DFT results

At the DFT (r2SCAN) level, phenakite-type lithium selenate shows an electronic dielectric constant of 2.44, a vibrational part of the static dielectric constant of 2.46, a refr. index of 1.56, a n$_{max}$ − n$_{min}$ of 0.008, a reflectance R (hν < E$_{g}$) of 0.048 and an electronic polarizability of 6.74 Å³ per formula unit. At the hybrid DFT (HSE06) level, BaAlH$_{5}$ (Pna2$_{1}$) shows an electronic dielectric constant of 4.26, a refr. index of 2.06, a n$_{max}$ − n$_{min}$ of 0.030, a reflectance R (hν < E$_{g}$) of 0.121 and an electronic polarizability of 10.2 Å³ per formula unit. According to hybrid DFT (HSE06), Ag$_{2}$IrF$_{6}$ (C2/m) has an electronic dielectric constant of 3.06, a refr. index of 1.75, a n$_{max}$ − n$_{min}$ of 0.052, a reflectance R (hν < E$_{g}$) of 0.074 and an electronic polarizability of 12.9 Å³ per formula unit. According to DFT (r2SCAN), Ca$_{3}$MgO$_{4}$ (P4/mmm) (remark: has imaginary modes) has an electronic dielectric constant of 3.47, a refr. index of 1.86, a n$_{max}$ − n$_{min}$ of 0.009, a reflectance R (hν < E$_{g}$) of 0.091, an electronic polarizability of 11.1 Å³ per formula unit and a maximum polar-mode LO frequency ω$_{LO}$ of 677 cm^-1. At the DFT (r2SCAN) level, zircon dysprosium orthovanadate shows an electronic dielectric constant of 3.99, a vibrational part of the static dielectric constant of 6.98, a refr. index of 2.00, a n$_{max}$ − n$_{min}$ of 0.191, a reflectance R (hν < E$_{g}$) of 0.111 and an electronic polarizability of 9.48 Å³ per formula unit. At the hybrid DFT (HSE06) level, Rb$_{2}$CuV$_{2}$O$_{4}$(PO$_{4}$)$_{2}$ (P2$_{1}$/c) shows an electronic dielectric constant of 2.88, a refr. index of 1.70, a n$_{max}$ − n$_{min}$ of 0.042, a reflectance R (hν < E$_{g}$) of 0.067 and an electronic polarizability of 24.8 Å³ per formula unit. At the hybrid DFT (HSE06) level, GeOSe (P2$_{1}$/c) shows an electronic dielectric constant of 4.45, a refr. index of 2.11, a n$_{max}$ − n$_{min}$ of 0.603, a reflectance R (hν < E$_{g}$) of 0.127 and an electronic polarizability of 8.32 Å³ per formula unit. According to hybrid DFT (HSE06), Cu$_{3}$TaTe$_{2}$Se$_{2}$ (Cmm2) has an electronic dielectric constant of 7.07, a refr. index of 2.66, a n$_{max}$ − n$_{min}$ of 0.117, a reflectance R (hν < E$_{g}$) of 0.206 and an electronic polarizability of 30.6 Å³ per formula unit.